DFT results

r2SCAN+rVV10 gives ZnO(10-10)-supported Mn_5 (clean surface, wurtzite phase) (lowest-energy geometry found, no chemical reaction with the support) (remark: this method missed its lab check; the intact adatom is only metastable; rests on an intact structure that is metastable against reacting with the surface; the flat form isn't level) an energy required to detach a single atom from the cluster onto the bare surface as an isolated adatom of 0.39 eV. rev-vdW-DF2 gives a 4-atom Re cluster on β-Si3N4(10-10) with 4.5 NH2 and 4.5 NH per nm² (lowest form found, unreacted with the surface) (remark: the same calculation in r2SCAN+rVV10 missed its lab check; may include a change of the surface itself; rests on an intact structure that is metastable against reacting with the surface; the program warned about an electronic state) an energy required to detach a single atom from the cluster onto the bare surface as an isolated adatom of 5.97 eV. GGA-PBEsol predicts that a 5-atom Fe cluster on monolayer MoSe2 (lowest form found, unreacted with the surface) (remark: the same calculation in r2SCAN+rVV10 missed its lab check; rests on an intact structure that is metastable against reacting with the surface; the flat form isn't level) has an energy required to detach a single atom from the cluster onto the bare surface as an isolated adatom of 1.06 eV and a ΔE of fission into supported clusters of size 3 and 2 of 2.74 eV. r2SCAN+rVV10 predicts that Al_6 cluster on the clean TiC(100) surface (lowest-energy geometry found, no chemical reaction with the support) (remark: this method missed its lab check; a much lower form may have been missed; a larger cell may hold a lower, longer shape) has an energy required to detach a single atom from the cluster onto the bare surface as an isolated adatom of 1.67 eV. GGA-PBEsol predicts that a 5-atom Re cluster on Si(111), with one CH3 on each top Si atom (lowest form found, unreacted with the surface) (remark: the same calculation in r2SCAN+rVV10 missed its lab check; may include a change of the surface itself; rests on an intact structure that is metastable against reacting with the surface) has an energy required to detach a single atom from the cluster onto the bare surface as an isolated adatom of 6.16 eV.